Calculated properties

Calculations on KNi₂CoO₆ (C2/m, No. 12) with r²SCAN+U yield a calculated bandgap energy of 1.87 eV.
With r2SCAN, we obtain for LiTiGeBO₆ (P1, No. 1) a formation enthalpy of -2.48 eV atom⁻¹.